{"formula": "(101) face of alpha-cristobalite SiO₂ carrying 4.9 hydroxyls per square nanometre as single silanols", "case": "O atom (in a molecule with no bond to the surface; bonded to H and C; accepting an H bond from O, donating an H bond to O) of intact adsorbed 2,2,6,6-tetramethyl-3,5-heptanedione (enol), coverage 0.61 per nm²", "xc": "HSE06 ΔSCF on r2SCAN+rVV10 geometries", "remark": "its lab check passed, but had no case like this", "O 1s XPS binding energy referred to the vacuum level of the surface before adsorption and calibrated to a single measured peak [eV]": 539.02, "ΔBE(O 1s) vs. the substrate peak [eV]": 1.07}